We ran r2SCAN+rVV10 on a (-111)-oriented surface of NaCu5Br12 (P-1) and found that its surface energy σ is 0.2 J/m2.
We ran DFT (r2SCAN) on a (110)-oriented surface of Y15RuAu16 (Fm-3m) and found that its surface energy σ is 1.0 J/m2.
When a (110)-oriented surface of MnFe2B4 (Immm) is calculated with DFT (r2SCAN), the surface energy σ is 2.0 J/m2.
We ran DFT (r2SCAN) on a (10-1)-oriented surface of Ba4MgSn11O16 (Pm) and found that its surface energy σ is 0.4 J/m2.
We ran DFT (r2SCAN) on a (100)-oriented surface of Nb11W5 (Pm-3m) and found that its surface energy σ is 3.0 J/m2.
We ran DFT (r2SCAN) on a (110)-oriented surface of Ti2MoZn (P4/mmm) and found that its surface energy σ is 2.2 J/m2.
When a (105)-oriented surface of MgNi2Si2 (I4/mmm) (spin-restricted) is calculated with DFT (r2SCAN), the surface energy σ is 1.4 J/m2.
We ran DFT (r2SCAN) on a (021)-oriented surface of BaSr7Ta16O48 (Cm) and found that its surface energy σ is 1.3 J/m2.
We ran DFT (r2SCAN) on a (311)-oriented surface of Co3O4 (Fd-3m) and found that its surface energy σ is 1.9 J/m2.
When the (001) surface of HoAu3 (Pmmn) is calculated with DFT (r2SCAN), the surface energy σ is 1.0 J/m2.
When a (101)-oriented surface of Fe3Ir4 (I4/mmm) is calculated with DFT (r2SCAN), the surface energy σ is 2.6 J/m2.
When a (31-2)-oriented surface of Sc4HfN5 (C2/m) is calculated with DFT (r2SCAN), the surface energy σ is 1.5 J/m2.
We ran DFT (r2SCAN) on a (11-21)-oriented surface of Hf6NiSb2 (P-62m) (spin-restricted) and found that its surface energy σ is 1.8 J/m2.
We ran r2SCAN+rVV10 on a (201)-oriented surface of Ta2PtSe7 (C2/m) and found that its surface energy σ is 0.3 J/m2.
When a (20-1)-oriented surface of In31TcTe16Se32 (Cm) is calculated with r2SCAN+rVV10, the surface energy σ is 0.5 J/m2.
When a (310)-oriented surface of Ba3GeO4 (Pmn2_1) is calculated with DFT (r2SCAN) (remark: perhaps lowered by a distortion), the surface energy σ is 0.4 J/m2.
When a (102)-oriented surface of LiSc4Pt3 (I4/mmm) is calculated with DFT (r2SCAN), the surface energy σ is 1.4 J/m2.
When the (0001) surface of Ta2N (P-31m) is calculated with r2SCAN+rVV10, the surface energy σ is 3.2 J/m2.
We ran DFT (r2SCAN) on a (10-10)-oriented surface of NdNi4Ga6 (P-6m2) (spin-restricted) and found that its surface energy σ is 1.4 J/m2.
When a (0001)-oriented surface of TmAgSn (P6_3mc) is calculated with r2SCAN+rVV10, the surface energy σ is 1.6 J/m2.
We ran DFT (r2SCAN) on the (103) surface of CsMoN2 (Pbcm) (remark: perhaps lowered by a distortion) and found that its surface energy σ is 0.7 J/m2.
When the (103) surface of Mg4Hg11CrS16 (I-42m) is calculated with r2SCAN+rVV10 (remark: perhaps lowered by a distortion), the surface energy σ is 0.6 J/m2.
We ran DFT (PBEsol) on a (210)-oriented surface of InSb2Se (P4/mmm) and found that its surface energy σ is 0.3 J/m2.
When the (111) surface of Ti2NbPd (Fm-3m) is calculated with DFT (r2SCAN), the surface energy σ is 2.2 J/m2.
When a (221)-oriented surface of LiWRu2 (Fm-3m) is calculated with DFT (r2SCAN), the surface energy σ is 2.7 J/m2.
We ran DFT (PBEsol) on a (11-20)-oriented surface of La5CuBi3 (P6_3/mcm) and found that its surface energy σ is 0.9 J/m2.
We ran r2SCAN+rVV10 on a (132)-oriented surface of CdZn4Se5 (I-4) and found that its surface energy σ is 0.5 J/m2.
We ran DFT (r2SCAN) on a (101)-oriented surface of LaAgAl2 (Cmcm) and found that its surface energy σ is 1.1 J/m2.
When a (101)-oriented surface of WGe2 (I4/mmm) is calculated with DFT (r2SCAN), the surface energy σ is 1.5 J/m2.
We ran DFT (r2SCAN) on a (110)-oriented surface of tetragonal Nb5Ge3 and found that its surface energy σ is 2.3 J/m2.
When a (11-21)-oriented surface of IrB (P-6m2) is calculated with DFT (r2SCAN), the surface energy σ is 1.9 J/m2.
When a (001)-oriented surface of SrB2S4 (P2_1/c) is calculated with DFT (r2SCAN), the surface energy σ is 0.4 J/m2.